Calculated properties

crystal, symmetry, case, method, remark, result
the second transition state in the aqueous cleavage of the Si-H bond of Si(SiH3)F2-H (a cluster model of silicon) by water (helped by NH3), -, "3 further explicit waters, etchant at 1 mol/L, associative path; at this point: Si-H breaks and H transfer", B3LYP-D4/C-PCM, -, Si(central)–H(leaving) bond length 1.949 Å; absolute value of the imaginary frequency 874 1/cm
amorphous InGaZnO4 with 6.9 OH/nm², -, "band of the Ga-O stretch of OH bonded to Ga (the higher in wavenumber of 2 such; one mode per cell) at the reacting site before the step O-HfCl3* + H2O → O-HfCl2(OH)* + HCl (earlier: HfCl4 binds at O-H and loses Cl as HCl), in-plane cell area of 1.2 nm²", r2SCAN+rVV10, "not checked against measurements; one small patch, and a learned potential made the glass; other bonds also changed, which the equation doesn't show", "infrared intensity I⊥ (per cell, field perpendicular to the surface plane) 16 km/mol"
a (111) superlattice of perovskite SrZrO3 and BaZrO3, -, "3 and 1 cation planes in turn, stress-free, space group P21, pseudocubic axes a ≤ b ≤ c", PBEsol on r2SCAN+rVV10 geometries, not checked against measurements, "avg. Zr Born effective charge (BEC, aa component) 5.98 e; average Born effective charge of Zr along the b axis 5.97 e; mean Z*cc(Zr) 5.97 e; avg. O Born effective charge (BEC, aa component) -2.83 e; average Born effective charge of O along the b axis -2.85 e; mean Z*cc(O) -2.85 e"
α-Al2O3, "R-3c, #167", "Rh_Al defect, charge +2, spin 1, about C1 symmetry, nucleus: O with 3 Al at 1.88 to 2.03 Å and 1 Rh at 1.94 Å, 1.94 Å from the atom with the most spin", r2SCAN on HSE06 geometries, -, spin density integrated over the atom's Voronoi cell 0.083 electrons
5-atom Rh cluster on bare hexagonal La2O3(0001), -, no chemical reaction with the support, r2SCAN+rVV10, this method missed its lab check, relative energy of the upright or heaped isomer with respect to the flat-lying isomer -0.39 eV
the gas-phase oxidative addition MoBr4 + HI → MoHBr4I, -, -, PW6B95-D3(BJ)//ωB97X-D3(BJ), "the same calculation in ωB97M-V missed its lab check on transition metals' reaction enthalpies; a species has a lower, rearranged form", enthalpy of reaction at 298 K 102.0 kJ mol⁻¹
amorphous oxide of Ga and Zn in the atomic ratio 1:2, -, "Zn atom (bonded to 5 O; to 4 O without the defect; 3.97 Å from the defect) at an O vacancy (charge 0; the missing O was bonded to 1 Ga and 3 Zn; nearest metals Ga at 1.4 Å, Zn at 1.6 Å, Zn at 2.2 Å, Zn at 2.3 Å and Zn at 3.2 Å)", r2SCAN, such values missed their lab check; a learned potential made the glass, ⁶⁷Zn C_Q 14.0 MHz; EFG asymmetry parameter η 0.60
HfF4(100) with a single extra HfF4 formula unit, -, "reaction Hf* + 4 F* + 2 SiI4(g) → HfF2I2(g) + 2 SiFI3(g) at the added Hf atom (originally bonded to 6 F), surface area of 1.52 nm² per cell", HSE06-D3(BJ)//r2SCAN+rVV10, r2SCAN+rVV10 missed its lab check on which materials etch, overall reaction energy per atom removed 1.39 eV
amorphous In-Ga-Zn oxide (In:Ga:Zn = 5:1:6), -, "Zn atom (bonded to 4 O; 2.50 Å from the defect) at interstitial H (charge +1; as a hydroxyl; nearest metals Zn at 2.2 Å, In at 2.5 Å, Zn at 2.5 Å, In at 2.5 Å and In at 2.6 Å)", HSE06 on r2SCAN geometries, such values missed their lab check; a learned potential made the glass, ⁶⁷Zn C_Q 18.6 MHz
bromine-terminated germanium (111) with one Ge-Br bond per top-layer atom, -, "etch step (*Ge)3GeBr + HF(g) → (*Ge)2GeBrF + *GeH (HF breaking the Ge-Ge back bond), simulation cell of 1.25 nm²", r2SCAN+rVV10, other bonds change too, change in zero-point energy from the adsorbed reactant to the transition state -0.10 eV; ZPE correction to the transition-state energy relative to the separated reactants -0.07 eV
wurtzite Zn0.67Mg0.33O with Ga on 8.33% of the cation sites and compensating vacancies on 4.17% of the cation sites, -, "stress-free, one quasi-random Zn26Mg16Ga4O48 cell", PBEsol, the same calculation in r2SCAN+rVV10 missed its lab check, "ordinary component of the high-frequency dielectric tensor, E ⊥ c 4.00; ε∞,∥ 4.08"
amorphous In-Ga oxide (In:Ga = 1:2), -, "Ga atom (bonded to 4 O; 3.86 Å from the defect) at interstitial H (charge -1; as a hydroxyl; nearest metals Ga at 2.5 Å, In at 2.7 Å, Ga at 2.8 Å, Ga at 3.0 Å and In at 3.1 Å)", LAK on r2SCAN geometries, "such values missed their lab check; a learned potential made the glass; metals trap two of the electrons, and in HSE06 such forms are almost never as stable as charge +1", gallium-71 quadrupolar coupling C_Q 23.4 MHz
Si interstitial near the SiO2/Si3N4 interface, -, "2.4 Å deep in amorphous Si3N4 measured from interface 1, +2 state with 2 N, 1 O and 1 Si neighbours, -2 state with 2 N and 1 Si neighbours", TASK, one site in one model; includes a wider rearrangement of the stack; the defect moves or rebonds away from this site; the same calculation in HSE06 missed its lab check, (+1/0) charge transition level above the VBM of amorphous Si3N4 1.28 eV
"Be at the Cu/β-Si3N4 coincidence phase boundary, (111) plane of Cu against (0001) plane of β-Si3N4", -, "optimal segregation site, A = 0.50 nm² per solute, coincidence lattice of 9:1 surface meshes, azimuthal rotation 0°, Si3N4 strained by -0.3% and -0.3%", r2SCAN, "an idealized interface, with no sites tried inside the Si3N4", shortest Be-N distance from the solute 1.67 Å; Bader partial charge of the Be impurity atom 1.44 e; V_Vor(Be solute) 11.2 Å³
the reaction Al(CH3)3* → Al(CH3)2* + CH3* on Al-terminated Al3Ti(110) precovered with 6.4 I per nm², -, 1.4 nm² cell, RPBE//rev-vdW-DF2, "the layer has a lower arrangement that the search missed; the layer rearranges into a higher form than its reference, and a lower one may exist", ETS relative to the gas-phase reactant 1.53 eV
amorphous SiO2 with 4.1 OH per nm², -, "band of the antisymmetric Si-O stretch of O bonded to two Si (one mode per cell) at the reacting site before the step O-H* + O-SiMe2(NMe2)* → (O)2SiMe2* + HNMe2 (earlier: SiMe2(NMe2)2 binds at O-H and loses NMe2 as HNMe2), 1.5 nm² cell", rev-vdW-DF2, "not checked against measurements; one small patch, and a learned potential made the glass", "infrared intensity I⊥ (per cell, field perpendicular to the surface plane) 240 km/mol"
anatase TiO2(101) without adsorbates, -, "top Ti atom (originally bonded to 5 O) carrying 4 CH3COO (the surface has 4 H on its O atoms), surface area of 1.55 nm² per cell", r2SCAN+rVV10, a state may be metastable, "q_Bader(Ti) 2.32 e; sum of the Bader charges of the ligands -2.67 e; displacement of the Ti atom away from the surface 2.63 Å; shortest Ti–surface bond length 1.66 Å; remaining surface coordination of the Ti atom, ligands excluded 1"
"interstitial gallium impurity in amorphous hydrogenated silicon-rich nitride (SiN:H, 13% H)", -, "defect charge +1, ensemble average over cells", r2SCAN, not checked against measurements; the glass is a bond-switching model, migration barrier over 10 Å from the lowest-energy site 1.85 eV
SiO2 on Si(001) (model 2), -, "Si dangling bond (backed by three Si, a model of the Pb1 centre) near the interface, 1.1 Å into the Si from interface 2, total charge 0, reaction: Si• + HF → Si-F + H", r2SCAN+rVV10, "one path at one site in one model; the released atom ends up bonded, not free; an end point may not be fully relaxed; the products have a lower arrangement; not checked against measurements", backward barrier 1.46 eV; ΔE_rxn -0.17 eV
orthorhombic ZrSi2, "Cmcm, #63", "C49, cell axes c < a < b, [100] tensile loading with transverse stresses relaxed to zero", r2SCAN, -, strain energy at 1% tensile strain 1.0 meV/atom; strain energy at 2.5% tensile strain 6.4 meV/atom; strain energy at 5% tensile strain 24.5 meV/atom; strain energy at 7.5% tensile strain 53.0 meV/atom
cubic ScAl3, "Pm-3m, #221", "Be diffusing by the vacancy mechanism, replacing aluminum, with an aluminum-site vacancy as its partner", optB86b-vdW on r2SCAN geometries, not checked against measurements, solute–vacancy binding enthalpy at 0 K (positive when the pair is bound) -0.05 eV
Ni impurity at the Σ7 (321)[-111] symmetric tilt grain boundary of face-centered cubic Rh, -, A = 0.81 nm² per solute, RPBE, only its sign in r2SCAN was checked against measurements, "Rice-Wang change in work of separation per solute atom, solute at its most stable site on either fracture surface (negative if embrittling) -0.14 eV"
regular Hf–O bond near the interface of orthorhombic-phase Hf0.5Zr0.5O2(100) on amorphous Al2O3, -, "0.0 Å into the amorphous Al2O3 from interface 1, total charge 0, reaction: among the atoms of Hf-O + H2O, a step that breaks Al-O, Al-O, Al-O and O-H and forms Zr-O, Hf-O, Al-O, Al-O, Al-O and O-H", HISS, one path at one site in one model; not checked against measurements, "IS energy referenced to the separated reactants, neutral site and gas-phase H2O -0.01 eV; energy of the reaction-path end point relative to the neutral site and H2O at infinite separation -0.09 eV"
aqueous oxidation of the Si-H bond of Si-H on the dimer of a nine-atom cage cut from Si(100) and capped with H (a cluster model of silicon) by H2O2, -, "concerted oxidation pathway, an alternative to the lowest one located, 3 additional explicit waters, etchant concentration 1 mol/L", ωB97M-V/SMD//B3LYP-D4, this method missed its lab check, Δ‡G at 25 °C (greatest increase from the reactants or any preceding local minimum) 143.7 kJ mol⁻¹
zircon-type HfSiO4, -, "(H_i + F_O) complex, charge +1, spin 1/2, about C1 symmetry, nucleus: O with 1 Si at 1.64 Å and 2 Hf at 2.14 to 2.27 Å, 2.19 Å from the atom with the most spin", DD-PBE0 on HSE06 geometries, this charge is never the stable one, isotropic hyperfine interaction with the oxygen-17 nucleus -24.9 MHz; anisotropic part b of the ¹⁷O hyperfine interaction (A∥ = a_iso + 2b) -7.70 MHz; spin density integrated over the atom's Voronoi cell 0.042 electrons
amorphous InGa3Zn2O8 with an amorphous Al2O3 overlayer, -, O atom (bonded to 3 Al at 1.77 to 1.87 Å; 2.4 Å from the defect's centre; 5.3 Å into the amorphous Al2O3 from the other interface) at an O vacancy (charge 0; 5.2 Å into the amorphous Al2O3 from the interface) in a stack, HSE06 ΔSCF, atoms' shifts narrowly missed their lab check; one small model of the interface, O 1s binding energy shift relative to the average inside the defect-free amorphous Al2O3 -0.09 eV
tetragonal HfO2, -, Se_O defect, HSE06, this charge state isn't settled, "nearest-neighbour distance dNN of Se (neighbour: Hf), charge -2 2.51 Å; Se displacement from the ideal lattice site, charge state -2 0.36 Å; nearest-neighbour distance dNN of Se (neighbour: Hf), charge -3 2.52 Å; Se displacement from the ideal lattice site, charge state -3 0.35 Å"
"diffusion of In along the Ir(111)–α-quartz SiO2(0001) coincidence boundary, SiO2 being O-terminated", -, "13:4 surface unit cells, twist angle 13.9°, in-plane strain in SiO2 of -0.4% and -0.4%", r2SCAN, "this method missed its lab check; an idealized interface; metastable, as the host can rebuild around the defect", "interstitial or interstitialcy In defect energy, with the most stable In state there as zero 0.00 eV"
TS for the homogeneous vapor-phase exchange of ligands that converts RhCl(PF3)2 and SiH2I2 into RhI(PF3)2 and SiH2ClI, -, on the singlet potential energy surface, ωB97X-D3(BJ), -, absolute value of the imaginary frequency 78 1/cm; Hirshfeld group charge Q of the atoms originating from the first reactant 0.05 e
amorphous oxide of In and Ga in the atomic ratio 1:5, -, "O atom (bonded to 3 Ga; 3.58 Å from the defect) at an O vacancy (charge 0; the missing O was bonded to 3 Ga; nearest metals Ga at 1.5 Å, Ga at 1.8 Å, Ga at 2.4 Å, Ga at 2.9 Å and In at 3.6 Å)", LAK on r2SCAN geometries, such values missed their lab check; a learned potential made the glass, ¹⁷O QCC (C_Q) 4.46 MHz
amorphous oxide of Ga and Zn in the atomic ratio 1:1, -, "Zn atom (bonded to 3 O and 1 H; to 3 O without the defect; 1.64 Å from the defect) at interstitial H (charge -1; as H on metal; nearest metals Zn at 1.6 Å, Zn at 1.6 Å, Ga at 2.7 Å, Ga at 3.0 Å and Ga at 3.4 Å)", r2SCAN, such values missed their lab check; a learned potential made the glass; usually not the lowest form at this charge; includes a lasting rearrangement of the glass, ⁶⁷Zn C_Q -23.6 MHz; EFG asymmetry parameter η 0.82
Ni at the symmetric (11-24)[1-100] tilt GB in Ru (hcp), -, "substitutional at Ru site, 1.55 solute atoms/nm²", LAK + Landauer transport, the same calculation in r2SCAN missed its lab check on pure metals' clean boundaries; may not be converged, excess specific resistance relative to the clean boundary -0.004 fΩ m²; resistance–area product (RA) 0.745 fΩ m²; mean electron reflectivity 56.9 %; Landauer conductance per unit cross-sectional area 0.7630 ×10¹⁵ S/m²